{"formula": "Ti-O bond breaking by NH3(aq) in TiO2 modeled as a Ti(OH)3-OTi(OH)3 cluster", "case": "extra explicit waters: 3, etchant: 1 M, path: new group binds to the metal first", "xc": "ωB97M-V/C-PCM//B3LYP-D4", "remark": "this method missed its lab check; includes the metal's uptake of water; the metal may hold too few waters; forms with a further bridge, which can be much lower, were left out", "G(intermediate) − G(separated reactants) at 25 °C (bond intact, new non-aqua ligand on the metal) [kJ mol⁻¹]": -1.8, "free energy of the second transition state (Ti–O bond breaking) relative to the isolated reactants at 25 °C [kJ mol⁻¹]": 28.6, "ΔGPC relative to isolated reactants (T = 25 °C) [kJ mol⁻¹]": 27.9}